cubic scandium mononitride (space group F-43m), keeping the GaN lattice; DFT (PBEsol); mean electron mass 0.79 m_e
monoclinic Cr1 Fe4 Sb10 (space group P2/m); DFT (PBE); net moment 0.4 μB/atom
cubic F6 Pd1 Rb2 (space group Fm-3m), -3% equibiaxial strain in (001); HSE06@PBE; calculated smallest direct gap 4.413 eV
monoclinic La5 N4 Sb1 (space group C2/m); PET-MAD-S 1.6 (machine-learned potential); bulk modulus 72 GPa
orthorhombic potassium niobium oxide; DFT (PBE); calculated band gap 2.2 eV
cubic ordered AlAs0.75P0.25 (space group P-43m); DFT (PBE); elastic constant C44 53.44 GPa; Poisson's ratio (Hill average) 0.255; Vickers hardness (empirical estimate) 6.278 GPa; longitudinal speed of sound in a polycrystal 6.185 km/s; transverse speed of sound in a polycrystal 3.546 km/s; elastic Debye temperature 413.4 K
rhombohedral Al2 Ga1 In1 O6 (space group R3), +3% uniaxial strain parallel to [11-20]; SevenNet-0+D3(BJ) (machine-learned potential); volume 10 Å³/atom
tetragonal ordered In0.5Ga0.5N (space group P-4m2), +1.5% uniaxial strain parallel to [001]; SevenNet-l3i5 (machine-learned potential); energy relative to the unstrained cell 1.034 meV/atom; uniaxial stress, positive in tension 1.633 GPa
rhombohedral C1 Ge4 Si4 Sn1 (space group R3m), at 4 GPa; DFT (PBEsol); volume 19 Å³/atom
HfNbSi4 (space group Amm2); DFT (PBE); volume 16 Å³/atom
orthorhombic Al1 Ga1 S3 (space group Pmn21); DFT (PBEsol) (remark: without LO-TO splitting); top optical phonon 562 cm-1
HfTiW2N4O4 (space group Cm); DFT (PBEsol); energy of formation -1.7 eV/atom
trigonal ordered Si0.5Sn0.5 (space group P3m1); DFT (PBEsol); bulk modulus 57 GPa
rhombohedral iron palladium (space group R-3m), -1% equibiaxial strain in (0001); MEAM (force field); energy relative to the unstrained cell 2.917 meV/atom; mean in-plane stress, positive in tension -3.508 GPa
monoclinic Al3 Ga3 N2 P4 (space group Cm), +1.6% equibiaxial strain in (010); DFT-LDA; volume 17 Å³/atom
hexagonal Ga2 V1 (space group P6222); DFT (PBEsol); energy of formation -0.1 eV/atom